Q: What does LDA give for Ag4Al3 (R3)?
A: The DOS within ~0.4 eV of EF is 0.293 states/eV per atom.

Task: estimate the HISS result for Sc4CoRu3C8 (I-42m).
Answer: DOS within ~0.4 eV of EF 0.293 states/eV per atom and ΔE_mix vs. P4/nmm ScRuC2 and P4/nmm ScCoC2 2.816 meV atom⁻¹

Task: estimate the TM result for substitutional Bi on the Ge site (Bi_Ge) in NbGe2 (P3_212) (substitution level 1/18).
Answer: DOS within ~0.4 eV of EF 0.366 states/eV per atom

Task: estimate the r²SCAN result for D019 MoIr3.
Answer: DOS within ~0.4 eV of EF 0.597 states/eV per atom

Task: estimate the HSE06 result for substitutional Ge on the Mg site (Ge_Mg) in Mg2VO4 (Fd-3m) (substitution level 1/8).
Answer: DOS within ~0.4 eV of EF 0.000 states/eV per atom, net spin magnetic moment per cell 6 Bohr magnetons and highest spin magnetic moment among all atomic sites 1.581 Bohr magnetons

Task: estimate the HSE12s result for NbW7 (P4/mmm).
Answer: DOS within ~0.4 eV of EF 0.305 states/eV per atom

Q: What does PBEsol give for a neutral native Sn interstitial (Sn_i) in Sr2Pt4Ga3Sn (P-4m2) (calculated in a cell of 30 atoms) (remark: doubtful: a label or description may not fit the structure that was computed)?
A: The DOS within ~0.4 eV of EF is 0.441 states/eV per atom.

Task: estimate the r2SCAN+rVV10 result for a neutral vacant W site (Va_W) in W2Ir9Ni (P4/mmm) (calculated in a cell of 48 atoms).
Answer: DOS within ~0.4 eV of EF 0.803 states/eV per atom

Task: estimate the r2SCAN+SOC result for Ca2AgCu3P4 (P-4m2).
Answer: DOS within ~0.4 eV of EF 0.312 states/eV per atom

Task: estimate the r2SCAN+SOC result for substitutional Pb on the In site (Pb_In) (10-fold site) in NiIn5 (I4/mcm) (substitution level 1/20) (remark: doubtful).
Answer: DOS within ~0.4 eV of EF 0.314 states/eV per atom

Task: estimate the LAK result for substitutional Pb on the Mg site (Pb_Mg) in MgSc3Au2 (Pmc2_1) (substitution level 1/4).
Answer: DOS within ~0.4 eV of EF 0.583 states/eV per atom

Q: What does MS-PBEl give for Y2Au2Hg3 (C2/m)?
A: The DOS within ~0.4 eV of EF is 0.514 states/eV per atom.

Task: estimate the mBEEF result for Ag substituting for Ru in Ru2Al3 (I4/mmm) (1 in 10).
Answer: DOS within ~0.4 eV of EF 0.226 states/eV per atom

Q: What does r²SCAN give for substitutional Mn on the Co site (Mn_Co) (site 3 of 5) in RuCo5Ni4 (Pm) (x_Mn = 10%)?
A: The DOS within ~0.4 eV of EF is 0.768 states/eV per atom, the spin polarization near EF is -46.06 %, the net spin magnetic moment per cell is 27.61 Bohr magnetons and the highest spin magnetic moment among all atomic sites is 3.453 Bohr magnetons.

Task: estimate the HSE06 result for substitutional Ag on the Zn site (Ag_Zn) (site 1 of 3) in TiNi3Zn2 (P-3m1) (substitution level 1/12).
Answer: DOS within ~0.4 eV of EF 0.500 states/eV per atom

Task: estimate the r²SCAN result for PtSnTe (Pca2_1) (remark: doubtful: the average over energy may be far from the value at the Fermi level itself, and can even change the other way).
Answer: DOS within ~0.4 eV of EF 0.118 states/eV per atom

Q: What does WC give for substitutional Ni on the Pt site (Ni_Pt) (next to 6 Cu, 2 In and 4 Pt) in Pt3Cu2In (C2/m) (substitution level 1/18)?
A: The DOS within ~0.4 eV of EF is 0.439 states/eV per atom.

Q: What does r²SCAN give for a neutral native Al interstitial (Al_i) in BaPt4Al6 (P-6m2) (calculated in a cell of 33 atoms)?
A: The DOS within ~0.4 eV of EF is 0.310 states/eV per atom.

Task: estimate the PBEsol result for Cd substituting for Al (12-fold site) in Fe5Al8 (I-43m) (1 in 16).
Answer: DOS within ~0.4 eV of EF 0.526 states/eV per atom, spin polarization near EF -44.28 %, net spin magnetic moment per cell 15.07 Bohr magnetons and highest spin magnetic moment among all atomic sites 1.873 Bohr magnetons

Q: What does BEEF-vdW give for substitutional W on the Ta site (W_Ta) in Ta4AlSi (I422) (substitution level 1/16)?
A: The DOS within ~0.4 eV of EF is 0.625 states/eV per atom.

Q: What does optB88-vdW give for HfNbN (P4/nmm)?
A: The DOS within ~0.4 eV of EF is 0.511 states/eV per atom.

Task: estimate the r2SCAN+SOC result for Nb2MoZn (P4/mmm).
Answer: DOS within ~0.4 eV of EF 0.533 states/eV per atom

Q: What does r2SCAN+SOC give for a neutral vacant Ca site (Va_Ca) in CaY6Se8 (Fm-3m) (calculated in a cell of 60 atoms) (remark: doubtful)?
A: The DOS within ~0.4 eV of EF is 0.369 states/eV per atom.

Task: estimate the PBEsol result for substitutional O on the N site (O_N) (site 2 of 3) in Nb4VN5 (P-6m2) (substitution level 1/20).
Answer: DOS within ~0.4 eV of EF 0.128 states/eV per atom